{"compound": "amorphous InGaZnO4", "system": "In atom (bonded to 5 O; 3.99 Å from the defect) at an O vacancy (charge 0; the missing O was bonded to 2 In and 2 Zn; nearest metals In at 1.7 Å, Zn at 1.8 Å, In at 2.4 Å, Ga at 3.0 Å and Zn at 3.5 Å)", "method": "r2SCAN meta-GGA", "remark": "not checked against measurements; a learned potential made the glass; includes a lasting rearrangement of the glass; with the core hole its sign may differ", "initial-state In 1s binding-energy shift (relative to its element's mean in the defect-free film) [eV]": 0.06, "initial-state In 1s binding-energy shift (relative to the same atom without the defect) [eV]": -0.01}